An O atom (bonded to 2 In and 1 Ga; 3.50 Å from the defect) at an O vacancy (charge 0; the missing O was bonded to 2 In and 2 Ga; nearest metals In at 1.9 Å, Ga at 1.9 Å, Ga at 2.4 Å, In at 2.4 Å and In at 3.6 Å) in amorphous In-Ga-Zn oxide (In:Ga:Zn = 2:3:1) was studied in HSE06 on r²SCAN geometries (remark: such values missed their lab check; a learned potential made the glass), where its quadrupole coupling C_Q of ¹⁷O equals 4.84 MHz.